Compound  Case  Functional  Remark  Log10 of the net rate per site in s⁻¹, ignoring competing reactions (150 °C)  Log10 of the net rate per site in s⁻¹, ignoring competing reactions (250 °C)  Log10 of the net rate per site in s⁻¹, ignoring competing reactions (350 °C)
amorphous SiO2 with 4.1 OH per nm²  reaction O-H* + Mo(C6H6)2 → O-Mo(C6H6)(C6H6·H)* at a full inhibitor layer of bis(dimethylamino)dimethylsilane (bound by SiMe2(NMe2)2 + H* → SiC4H12N* + C2H7N; 2.1 per nm²), 1.45 nm² cell, gas at 10 Pa  transition-state theory on HSE06-D3(BJ)//r²SCAN+rVV10  not checked against measurements; a structure isn't fully relaxed; one patch of a glass that a learned potential made; the product can fall back, so it assumes a further step that takes 1 s; the slab has a lower form; with estimated vibrations  -28.9  -26.1  -24.1